First-principles data

DFT-r2SCAN gives La2Ni6AlSi (C2/m) a n(Al 3p) per atom summed over filled states of 2.4, a normalized first moment of the occupied Al 3p projected density of states about EF of -2.87 eV, a n(Si 3p) per atom summed over filled states of 3.1 and a normalized first moment of the occupied Si 3p projected density of states about EF of -3.68 eV. r2SCAN+U predicts that MnFe2Ti3(PO4)6 (P1) has a n(Mn 3d) per atom summed over filled states of 5.2, a centre of gravity of the occupied Mn 3d states with respect to the top of the valence band of -1.76 eV, a n(Fe 3d) per atom summed over filled states of 6.1, a centre of gravity of the occupied Fe 3d states with respect to the top of the valence band of -4.21 eV, a n(Ti 3d) per atom summed over filled states of 1.9 and a centre of gravity of the occupied Ti 3d states with respect to the top of the valence band of -5.95 eV. r2SCAN+U predicts that LaMnO4 (I41/amd) has a n(La 5d) per atom summed over filled states of 1.1, a centre of gravity of the occupied La 5d states with respect to the top of the valence band of -3.51 eV, a n(La 4f) per atom summed over filled states of 0.2, a centre of gravity of the occupied La 4f states with respect to the top of the valence band of -2.54 eV, a n(Mn 3d) per atom summed over filled states of 4.8 and a centre of gravity of the occupied Mn 3d states with respect to the top of the valence band of -4.37 eV. DFT-r2SCAN gives LaPd4GaAl2 (R-3m) a n(La 5d) per atom summed over filled states of 2.0, a normalized first moment of the occupied La 5d projected density of states about EF of -2.00 eV, a n(La 4f) per atom summed over filled states of 0.2, a normalized first moment of the occupied La 4f projected density of states about EF of -1.89 eV, a n(Pd 4d) per atom summed over filled states of 9.3 and a normalized first moment of the occupied Pd 4d projected density of states about EF of -3.76 eV. r2SCAN+U gives K4U3MoO12 (I4/mmm) a n(K 3p) per atom summed over filled states of 6.0, a centre of gravity of the occupied K 3p states with respect to the top of the valence band of -12.87 eV, a n(U 6d) per atom summed over filled states of 1.7, a centre of gravity of the occupied U 6d states with respect to the top of the valence band of -4.22 eV, a n(U 5f) per atom summed over filled states of 2.5 and a centre of gravity of the occupied U 5f states with respect to the top of the valence band of -2.65 eV. DFT-r2SCAN predicts that Ca2Pt (P-62m) has a n(Pt 5d) per atom summed over filled states of 9.5 and a normalized first moment of the occupied Pt 5d projected density of states about EF of -2.99 eV. DFT-r2SCAN predicts that BaAu5In2 (Immm) has a n(In 5p) per atom summed over filled states of 2.3 and a normalized first moment of the occupied In 5p projected density of states about EF of -3.15 eV. DFT-r2SCAN gives Mg2AuGa3 (Pmm2) a n(Au 5d) per atom summed over filled states of 9.7, a normalized first moment of the occupied Au 5d projected density of states about EF of -5.49 eV, a n(Ga 4s) per atom summed over filled states of 1.3, a normalized first moment of the occupied Ga 4s projected density of states about EF of -6.80 eV, a n(Ga 4p) per atom summed over filled states of 2.7 and a normalized first moment of the occupied Ga 4p projected density of states about EF of -3.65 eV. DFT-r2SCAN predicts that Ti3GaC (P2/m) has a n(Ti 3d) per atom summed over filled states of 2.8, a normalized first moment of the occupied Ti 3d projected density of states about EF of -2.02 eV, a n(Ga 4s) per atom summed over filled states of 1.2, a normalized first moment of the occupied Ga 4s projected density of states about EF of -6.61 eV, a n(Ga 4p) per atom summed over filled states of 2.6 and a normalized first moment of the occupied Ga 4p projected density of states about EF of -2.46 eV. DFT-r2SCAN predicts that ScTi3Sn2C2 (P3m1) has a n(Sc 3d) per atom summed over filled states of 1.9, a normalized first moment of the occupied Sc 3d projected density of states about EF of -2.37 eV, a n(Ti 3d) per atom summed over filled states of 2.8, a normalized first moment of the occupied Ti 3d projected density of states about EF of -2.47 eV, a n(Sn 5s) per atom summed over filled states of 1.5 and a normalized first moment of the occupied Sn 5s projected density of states about EF of -7.59 eV. DFT-r2SCAN predicts that BaPd(PO4)2 (C2/m) has a n(Ba 5p) per atom summed over filled states of 6.0, a centre of gravity of the occupied Ba 5p states with respect to the top of the valence band of -10.66 eV, a n(Pd 4d) per atom summed over filled states of 7.8, a centre of gravity of the occupied Pd 4d states with respect to the top of the valence band of -4.01 eV, a n(P 3p) per atom summed over filled states of 1.0 and a centre of gravity of the occupied P 3p states with respect to the top of the valence band of -5.36 eV. DFT-r2SCAN predicts that LiLa3B2O8 (P-3m1) has a n(O 2p) per atom summed over filled states of 4.8 and a centre of gravity of the occupied O 2p states with respect to the top of the valence band of -2.05 eV.